crystal  space group  case  functional  remark  formation energy E_f [eV]
Ag₂CuAl₄  Imm2  neutral aluminum vacancy defect (VAl) (next to 5 Ag, 3 Al and 4 Cu), relative to the pure elements, supercell of 35 atoms  HSE  doubtful: it includes the strain energy of another functional's geometry  0.68